DFT results

Q: What does r2SCAN give for a Ga atom (bonded to 4 O; 3.99 Å from the defect) at an O vacancy (charge +2; the missing O was bonded to 2 In and 1 Ga; nearest metals In at 2.3 Å, Ga at 2.9 Å, In at 3.0 Å, Ga at 3.7 Å and Ga at 3.8 Å) in amorphous InGaZnO4 (a-InGaZnO4) (remark: such values missed their lab check; a learned potential made the glass)?
A: The ⁷¹Ga quadrupolar coupling constant C_Q is -15.6 MHz and the EFG asymmetry parameter η is 0.32.